Within transition-state theory on r2SCAN+rVV10 (no better than guessing on published processes), the initial uptake of bis(ethylcyclopentadienyl)ruthenium after the inhibitor (dimethylamino)trimethylsilane (100 Pa; a full layer wherever it stays) on pristine Ru(0001) against a methylated amorphous SiO$_{2}$ model of SiOCH bearing 2.8 Si-CH$_{3}$ and 1.4 OH groups per nm² (gas-phase precursor at a pressure of 10 Pa) (remark: this method missed its lab check on sticking probabilities; first steps on ideal surfaces, not a film's selectivity; one patch of a glass that a learned potential made; the slab may have a lower form; this approach missed its lab check on selectivity; uptake on Ru(0001) is rough) is found to have a log10 of the uptake selectivity for Ru(0001) over SiOCH (ratio of rates) at 150 °C of 23.7, a log10 of the uptake selectivity for Ru(0001) over SiOCH (ratio of rates) at 250 °C of 17.9 and a log10 of the uptake selectivity for Ru(0001) over SiOCH (ratio of rates) at 350 °C of 14.2.